{"compound": "Ba4P (barium phosphide)", "space_group": "Cm, monoclinic", "method": "r2SCAN+rVV10", "volume [Å³ per atom]": 48.8}
{"compound": "SrScAu2Ga2 intermetallic", "space_group": "P-3m1, trigonal", "method": "r2SCAN meta-GGA", "volume [Å³ per atom]": 21.6}
{"compound": "BaGdAgSeS2", "space_group": "Cmcm, orthorhombic", "method": "r2SCAN+rVV10", "volume [Å³ per atom]": 25.5}
{"compound": "MgTiW(PO4)3", "space_group": "Cc, monoclinic", "method": "r2SCAN+U", "volume [Å³ per atom]": 12.6}
{"compound": "LaCoH6 (lanthanum cobalt hydride)", "space_group": "R-3m, rhombohedral", "method": "r2SCAN meta-GGA", "volume [Å³ per atom]": 8.4}
{"compound": "Sr3Zn2Sb4 (strontium zinc antimonide)", "space_group": "C2/m, monoclinic", "method": "r2SCAN+rVV10", "volume [Å³ per atom]": 29.6}
{"compound": "Sc2Co3Ga9", "space_group": "C2/c", "method": "r2SCAN meta-GGA", "volume [Å³ per atom]": 14.6}
{"compound": "Rb2RuBr4F2", "space_group": "C2/m, monoclinic", "method": "r2SCAN+rVV10", "volume [Å³ per atom]": 27.7}